First-principles data

Formula, Symmetry, Theory, Cell volume per atom [Å3/atom]
BaTi₂Ir₂, "I4/mmm, no. 139", r2SCAN, 21
CaMg2In2N4, Cm, r2SCAN, 14